* Ti at an Ni site in a-Ni50Ta50, sample mean, one value per site: PBEsol on r2SCAN geometries (remark: not checked against measurements; a learned potential made the glass; only 2 sites gave a value; sites were chosen for an easy hop of the host's atom) binding energy of the solute–V_Ni pair at neighbouring sites (positive = bound) 0.10 eV